Computed values

compound; space group; system; method; remark; result
orthorhombic N₂OTi₂; Cmc2₁; -; DFT-PBEsol; -; ΔHf -1.91 eV/atom
monoclinic MgS₂Te₂Zn₃; C2; -; HISS; -; computed minimum direct band gap 3.104 eV
cubic Ba₂BiO₆; Fm3̄m; -; DFT-PBEsol; -; "longitudinal sound velocity vl (polycrystalline) 3.021 km/s; vt (polycrystal) 1.015 km/s; θD from the mean sound velocity 136.8 K"
hexagonal AgAsY; P6̄m2; cell parameters taken from YPdAs; SCAN; -; "density of states within about 0.2 eV of the Fermi energy 0.487 states/eV per atom; mean magnitude of the group velocity on the Fermi surface 4.933 10⁵ m/s"
orthorhombic AlV₂Zn₅; C222; -; PET-OMat-S (machine-learned potential); without LO-TO splitting; highest optical phonon frequency at Γ 281 1/cm
Si2GeP4; Imma; -; hybrid DFT (HSE06); -; atomic volume 17.6 Å3/atom
triclinic S₅SnTeZr₂; P1; -; HSE06+D3(BJ); -; computed minimum direct band gap 1.407 eV
tetragonal Ba₂H₄Pt; I4/mmm; cell parameters taken from Sr₂PtH₄; B3PW91; -; computed bandgap 2.93 eV